Calculated properties

LAK on r²SCAN geometries predicts that 3.0×10²¹ cm⁻³ As-doped SiC (polytype 4H, P63mc, Si-site dopant fraction 6.25%) (ordered neutral k-site dopants, 4 C neighbors, undoped-host lattice (r2SCAN), site sym. 3m, w/o SOC) (remark: the same calculation in HSE06 missed its lab check; another form is close in energy, and other methods may prefer it) has a calculated change in the band gap (undoped host with as many electrons in jellium) of -0.080 eV, an optical effective mass (undoped host with as many electrons in jellium) of 0.517 m_e and a unscreened plasma energy (undoped host with as many electrons in jellium) of 2.84 eV.

TASK on r²SCAN+rVV10 geometries gives Se-site-doped 2H-MoSe₂ (P63/mmc) with an atomic ratio As/(Se + As) of 1.56% (5.0×10²⁰ cm⁻³) (bulk layered structure, periodically repeated neutral impurities, r2SCAN+rVV10 lattice of the pure host, spin-orbit coupling not included) (remark: the same calculation in HSE06 missed its lab check) a calculated change in the band gap (undoped host with as many holes in jellium) of 0.005 eV.

LAK on r²SCAN geometries gives 1.3×10²¹ cm⁻³ P-doped SiC (polytype 4H, P63mc, Si-site dopant fraction 2.78%) (ordered neutral k-site dopants, 4 C neighbors, undoped-host lattice (r2SCAN), site sym. 3m, w/o SOC) (remark: the same calculation in HSE06 missed its lab check; another form is close in energy, and other methods may prefer it) a calculated change in the band gap (undoped host with as many electrons in jellium) of -0.034 eV, an optical effective mass (undoped host with as many electrons in jellium) of 0.454 m_e and a unscreened plasma energy (undoped host with as many electrons in jellium) of 2.02 eV.

LAK on r²SCAN geometries gives SiGe (F-43m) with In on 6.25% of the Si sites (1.5×10²¹ cm⁻³) (ordered alloy, periodic array of neutral dopants, at the undoped r2SCAN lattice, no spin-orbit coupling) (remark: the same calculation in HSE06 missed its lab check) a calculated change in the band gap (undoped host with as many holes in jellium) of 0.030 eV, an optical effective mass (undoped host with as many holes in jellium) of 0.365 m_e and a unscreened plasma energy (undoped host with as many holes in jellium) of 2.35 eV.

r2SCAN meta-GGA predicts that 3C-SiC (F-43m) with N on 3.12% of the C sites (1.5×10²¹ cm⁻³) (periodic array of neutral dopants, at the undoped r2SCAN lattice, no spin-orbit coupling) (remark: the same calculation in HSE06 missed its lab check) has a calculated change in the band gap (undoped host with as many electrons in jellium) of -0.013 eV, an optical effective mass (undoped host with as many electrons in jellium) of 0.371 m_e and a unscreened plasma energy (undoped host with as many electrons in jellium) of 2.37 eV.

LAK on r²SCAN geometries gives InP (F-43m) with C on 3.12% of the P sites (6.1×10²⁰ cm⁻³) (periodic array of neutral dopants, at the undoped r2SCAN+rVV10 lattice, no spin-orbit coupling) (remark: the same calculation in HSE06 missed its lab check) a calculated change in the band gap (undoped host with as many holes in jellium) of 0.009 eV, a rise of the absorption edge (undoped host with as many holes in jellium) of 0.324 eV, an optical effective mass (undoped host with as many holes in jellium) of 0.554 m_e and a unscreened plasma energy (undoped host with as many holes in jellium) of 1.24 eV.

HSE06 on r²SCAN geometries gives SnO2 (P42/mnm) with Ta on 4.17% of the Sn sites (1.1×10²¹ cm⁻³) (periodic array of neutral dopants, at the undoped r2SCAN lattice, no spin-orbit coupling) (remark: this method missed its lab check) a calculated change in the band gap (undoped host with as many electrons in jellium) of -0.113 eV, a rise of the absorption edge (undoped host with as many electrons in jellium) of 1.437 eV, an optical effective mass (undoped host with as many electrons in jellium) of 0.377 m_e and a unscreened plasma energy (undoped host with as many electrons in jellium) of 2.05 eV.

HSE06 on r²SCAN+rVV10 geometries predicts that the 2H polytype of MoS₂ (P63/mmc) with niobium replacing 12.5% of the molybdenum (2.3×10²¹ dopant atoms per cm³) (bulk layered structure, periodically repeated neutral impurities, r2SCAN+rVV10 lattice of the pure host, spin-orbit coupling not included) (remark: this method missed its lab check) has a calculated change in the band gap (undoped host with as many holes in jellium) of -0.072 eV, an optical effective mass (undoped host with as many holes in jellium) of 0.862 m_e and a unscreened plasma energy (undoped host with as many holes in jellium) of 1.92 eV.

TASK on r²SCAN geometries gives germanium (space group Fd-3m) substitutionally doped with arsenic to 6.8×10²⁰ atoms/cm³ (1.56 atomic percent) (neutral dopants arranged periodically, fixed undoped r2SCAN cell, without spin-orbit interaction, E_c evaluated at L) (remark: the same calculation in HSE06 missed its lab check; the band edge that is followed isn't the host's outermost in this method) a calculated change in the band gap (undoped host with as many electrons in jellium) of -0.012 eV.

HSE06 on r²SCAN geometries gives S-doped InP (F-43m, 7.3×10²⁰ cm⁻³, 3.7% of P sites substituted) (non-SOC calculation, ordered array of charge-neutral dopants, undoped r2SCAN+rVV10 cell parameters) (remark: this method missed its lab check) a calculated change in the band gap (undoped host with as many electrons in jellium) of -0.043 eV.

TASK on r²SCAN geometries predicts that 4H-SiC (P63mc) at a substitutional P doping level of 7.6×10²⁰/cm³ (1.56% of Si lattice sites) (ordered neutral k-site dopants, 4 C neighbors, undoped-host lattice (r2SCAN), site sym. 3m, w/o SOC) (remark: the same calculation in HSE06 missed its lab check; another form is close in energy, and other methods may prefer it) has a calculated change in the band gap (undoped host with as many electrons in jellium) of -0.020 eV, an optical effective mass (undoped host with as many electrons in jellium) of 0.407 m_e and a unscreened plasma energy (undoped host with as many electrons in jellium) of 1.60 eV.

HSE06 on r²SCAN geometries predicts that InGaZnO₄:Sn (R3m, 11.1% substitution on the In site, [Sn] = 1.4×10²¹ cm⁻³) (ordered uncharged dopants in a crystal with separate gallium and zinc layers, r2SCAN-optimized lattice of the undoped material, spin-orbit effects ignored) (remark: this method missed its lab check) has a calculated change in the band gap (undoped host with as many electrons in jellium) of -0.130 eV, a rise of the absorption edge (undoped host with as many electrons in jellium) of 1.257 eV, an optical effective mass (undoped host with as many electrons in jellium) of 0.443 m_e and a unscreened plasma energy (undoped host with as many electrons in jellium) of 2.06 eV.

r2SCAN meta-GGA predicts that Ia-3 In₂O₃ containing 1.9×10²¹ Nb atoms/cm³ in place of 6.25% of the In atoms (neutral dopant in a periodic supercell, site coordinated by 6 O, undoped r2SCAN lattice parameters, site symmetry 2, without SOC) (remark: the same calculation in HSE06 missed its lab check; another form is close in energy, and other methods may prefer it) has a calculated change in the band gap (undoped host with as many electrons in jellium) of -0.041 eV, a rise of the absorption edge (undoped host with as many electrons in jellium) of 1.685 eV, an optical effective mass (undoped host with as many electrons in jellium) of 0.462 m_e and a unscreened plasma energy (undoped host with as many electrons in jellium) of 2.39 eV.

r2SCAN meta-GGA gives germanium (space group Fd-3m) substitutionally doped with phosphorus to 6.8×10²⁰ atoms/cm³ (1.56 atomic percent) (neutral dopants arranged periodically, fixed undoped r2SCAN cell, without spin-orbit interaction, E_c evaluated at L) (remark: the same calculation in HSE06 missed its lab check; the band edge that is followed isn't the host's outermost in this method) a calculated change in the band gap (undoped host with as many electrons in jellium) of -0.007 eV.

LAK on r²SCAN geometries predicts that 3C-SiC (F-43m) with Te on 1.56% of the Si sites (7.6×10²⁰ cm⁻³) (periodic array of neutral dopants, at the undoped r2SCAN lattice, no spin-orbit coupling) (remark: the same calculation in HSE06 missed its lab check) has a calculated change in the band gap (undoped host with as many electrons in jellium) of -0.051 eV, an optical effective mass (undoped host with as many electrons in jellium) of 0.377 m_e and a unscreened plasma energy (undoped host with as many electrons in jellium) of 2.35 eV.

TASK on r²SCAN geometries gives Si₃Ge in the P-4m2 structure with 2.08% substitution of Si by Ga (7.5×10²⁰ cm⁻³) (ordered alloy, periodic array of neutral dopants, site beside 2 Si and 2 Ge, at the undoped r2SCAN lattice, site symmetry mm2, no spin-orbit coupling) (remark: the same calculation in HSE06 missed its lab check; another form is close in energy, and other methods may prefer it) a calculated change in the band gap (undoped host with as many holes in jellium) of 0.017 eV, an optical effective mass (undoped host with as many holes in jellium) of 0.316 m_e and a unscreened plasma energy (undoped host with as many holes in jellium) of 1.81 eV.

TASK on r²SCAN geometries predicts that Bi-doped Si₃Ge (P-4m2, 1.5×10²¹ cm⁻³, 4.17% of Si sites substituted) (ordered alloy, periodic array of neutral dopants, site beside 2 Si and 2 Ge, at the undoped r2SCAN lattice, site symmetry mm2, no spin-orbit coupling) (remark: the same calculation in HSE06 missed its lab check; another form is close in energy, and other methods may prefer it) has a calculated change in the band gap (undoped host with as many electrons in jellium) of -0.044 eV.

r²SCAN on r²SCAN+rVV10 geometries predicts that 2H-MoSe2 (P63/mmc) with V on 2% of the Mo sites (3.2×10²⁰ cm⁻³) (bulk layered crystal, periodic array of neutral dopants, at the undoped r2SCAN+rVV10 lattice, no spin-orbit coupling) (remark: the same calculation in HSE06 missed its lab check) has a calculated change in the band gap (undoped host with as many holes in jellium) of 0.004 eV, an optical effective mass (undoped host with as many holes in jellium) of 0.963 m_e and a unscreened plasma energy (undoped host with as many holes in jellium) of 0.680 eV.

r2SCAN meta-GGA gives Ga-doped SiGe (F-43m, 7.3×10²⁰ cm⁻³, 3.12% of Ge sites substituted) (ordered alloy, periodic dopants in charge state q = 0, undoped lattice parameters from r2SCAN, w/o SOC) (remark: the same calculation in HSE06 missed its lab check) a calculated change in the band gap (undoped host with as many holes in jellium) of 0.016 eV, an optical effective mass (undoped host with as many holes in jellium) of 0.318 m_e and a unscreened plasma energy (undoped host with as many holes in jellium) of 1.78 eV.

r2SCAN meta-GGA predicts that Sb-doped 3C-SiC (F-43m) with 3.7% of the Si sites substituted (1.8×10²¹ cm⁻³) (periodic dopants in charge state q = 0, undoped lattice parameters from r2SCAN, w/o SOC) (remark: the same calculation in HSE06 missed its lab check) has a calculated change in the band gap (undoped host with as many electrons in jellium) of -0.016 eV, an optical effective mass (undoped host with as many electrons in jellium) of 0.380 m_e and a unscreened plasma energy (undoped host with as many electrons in jellium) of 2.55 eV.

LAK on r²SCAN geometries predicts that Si₃Ge in the P-4m2 structure with 6.25% substitution of Ge by B (7.5×10²⁰ cm⁻³) (ordered alloy, periodic dopants in charge state q = 0, undoped lattice parameters from r2SCAN, w/o SOC) (remark: the same calculation in HSE06 missed its lab check) has a calculated change in the band gap (undoped host with as many holes in jellium) of 0.015 eV, an optical effective mass (undoped host with as many holes in jellium) of 0.360 m_e and a unscreened plasma energy (undoped host with as many holes in jellium) of 1.70 eV.

HSE06 on r²SCAN geometries gives Ga-doped 3C-SiC (F-43m) with 6.25% of the Si sites substituted (3.0×10²¹ cm⁻³) (periodic dopants in charge state q = 0, undoped lattice parameters from r2SCAN, w/o SOC) (remark: this method missed its lab check) a calculated change in the band gap (undoped host with as many holes in jellium) of -0.011 eV, an optical effective mass (undoped host with as many holes in jellium) of 0.692 m_e and a unscreened plasma energy (undoped host with as many holes in jellium) of 2.46 eV.

r2SCAN meta-GGA predicts that ZnO (P63mc) with Nb on 2.08% of the Zn sites (8.8×10²⁰ cm⁻³) (periodic array of neutral dopants, at the undoped r2SCAN lattice, site symmetry m, no spin-orbit coupling) (remark: the same calculation in HSE06 missed its lab check; another form is close in energy, and other methods may prefer it) has a calculated change in the band gap (undoped host with as many electrons in jellium) of -0.037 eV, a rise of the absorption edge (undoped host with as many electrons in jellium) of 1.621 eV, an optical effective mass (undoped host with as many electrons in jellium) of 0.522 m_e and a unscreened plasma energy (undoped host with as many electrons in jellium) of 2.16 eV.

TASK on r²SCAN geometries predicts that In2O3 (Ia-3) with F on 2.08% of the O sites (9.5×10²⁰ cm⁻³) (periodic array of neutral dopants, at the undoped r2SCAN lattice, no spin-orbit coupling) (remark: the same calculation in HSE06 missed its lab check) has a calculated change in the band gap (undoped host with as many electrons in jellium) of -0.053 eV, a rise of the absorption edge (undoped host with as many electrons in jellium) of 1.084 eV, an optical effective mass (undoped host with as many electrons in jellium) of 0.395 m_e and a unscreened plasma energy (undoped host with as many electrons in jellium) of 1.83 eV.

TASK on r²SCAN geometries predicts that Bi-doped SiGe (F-43m, 3.7×10²⁰ cm⁻³, 1.56% of Si sites substituted) (ordered alloy, periodic dopants in charge state q = 0, undoped lattice parameters from r2SCAN, w/o SOC) (remark: the same calculation in HSE06 missed its lab check) has a calculated change in the band gap (undoped host with as many electrons in jellium) of -0.013 eV, an optical effective mass (undoped host with as many electrons in jellium) of 0.322 m_e and a unscreened plasma energy (undoped host with as many electrons in jellium) of 1.25 eV.

r2SCAN meta-GGA predicts that the P6₃mc phase of ZnO with 1.39% of its zinc atoms replaced by germanium (5.9×10²⁰ cm⁻³) (periodic dopants in charge state q = 0, undoped lattice parameters from r2SCAN, w/o SOC) (remark: the same calculation in HSE06 missed its lab check) has a calculated change in the band gap (undoped host with as many electrons in jellium) of -0.025 eV, a rise of the absorption edge (undoped host with as many electrons in jellium) of 1.335 eV, an optical effective mass (undoped host with as many electrons in jellium) of 0.469 m_e and a unscreened plasma energy (undoped host with as many electrons in jellium) of 1.86 eV.

TASK on r²SCAN geometries predicts that heavily tin-doped GaN (P63mc, 6.25% of the gallium replaced, 2.7×10²¹ dopant atoms/cm³) (periodic dopants in charge state q = 0, undoped lattice parameters from r2SCAN, w/o SOC) (remark: the same calculation in HSE06 missed its lab check) has a calculated change in the band gap (undoped host with as many electrons in jellium) of -0.101 eV, a rise of the absorption edge (undoped host with as many electrons in jellium) of 2.148 eV, an optical effective mass (undoped host with as many electrons in jellium) of 0.601 m_e and a unscreened plasma energy (undoped host with as many electrons in jellium) of 2.51 eV.

r2SCAN meta-GGA predicts that bulk InAs (F-43m) in which S substitutes for 6.25% of the As (N_S = 1.1×10²¹ cm⁻³) (non-SOC calculation, ordered array of charge-neutral dopants, undoped r2SCAN+rVV10 cell parameters) (remark: the same calculation in HSE06 missed its lab check) has a calculated change in the band gap (undoped host with as many electrons in jellium) of -0.015 eV.

TASK on r²SCAN geometries predicts that β-Ga2O3 (C2/m) with Cl on 1.67% of the O sites (9.5×10²⁰ cm⁻³) (periodic array of neutral dopants, site beside 3 Ga (1 of them tetrahedral), at the undoped r2SCAN lattice, no spin-orbit coupling) (remark: the same calculation in HSE06 missed its lab check) has a calculated change in the band gap (undoped host with as many electrons in jellium) of -0.034 eV, a rise of the absorption edge (undoped host with as many electrons in jellium) of 0.953 eV, an optical effective mass (undoped host with as many electrons in jellium) of 0.437 m_e and a unscreened plasma energy (undoped host with as many electrons in jellium) of 1.73 eV.

TASK on r²SCAN geometries gives Si₃Ge (P-4m2 phase) in which phosphorus substitutes for 3.12% of the germanium (3.8×10²⁰ P atoms per cubic centimeter) (ordered alloy, periodic dopants in charge state q = 0, undoped lattice parameters from r2SCAN, w/o SOC) (remark: the same calculation in HSE06 missed its lab check) a calculated change in the band gap (undoped host with as many electrons in jellium) of -0.014 eV.

TASK on r²SCAN geometries predicts that P-doped SiGe (F-43m, 2.2×10²⁰ cm⁻³, 0.926% of Si sites substituted) (ordered alloy, periodic dopants in charge state q = 0, undoped lattice parameters from r2SCAN, w/o SOC) (remark: the same calculation in HSE06 missed its lab check) has a calculated change in the band gap (undoped host with as many electrons in jellium) of -0.008 eV, an optical effective mass (undoped host with as many electrons in jellium) of 0.306 m_e and a unscreened plasma energy (undoped host with as many electrons in jellium) of 0.989 eV.

TASK on r²SCAN geometries predicts that 3C-SiC (F-43m) with Te on 3.7% of the Si sites (1.8×10²¹ cm⁻³) (periodic array of neutral dopants, at the undoped r2SCAN lattice, site symmetry -43m, no spin-orbit coupling) (remark: the same calculation in HSE06 missed its lab check; another form is close in energy, and other methods may prefer it) has a calculated change in the band gap (undoped host with as many electrons in jellium) of -0.102 eV, an optical effective mass (undoped host with as many electrons in jellium) of 0.392 m_e and a unscreened plasma energy (undoped host with as many electrons in jellium) of 3.55 eV.